{"compound": "amorphous InGaZnO4 cooled from the melt at 270 K/ps", "system": "O atom (bonded to 2 In, 1 Ga and 1 Zn; 3.36 Å from the defect) at an O vacancy (charge 0; the missing O was bonded to 2 In and 2 Zn; nearest metals In at 1.4 Å, Zn at 2.0 Å, Zn at 2.0 Å, Zn at 3.3 Å and Ga at 3.3 Å)", "method": "r2SCAN", "remark": "not checked against measurements; a learned potential made the glass; the structure isn't a minimum in HSE06; includes a lasting rearrangement of the glass; with the core hole its sign may differ", "O 1s binding energy shift without final-state effects, relative to the O average in the defect-free film [eV]": 0.67, "initial-state ΔBE(O 1s) vs. the same atom without the defect [eV]": 0.04}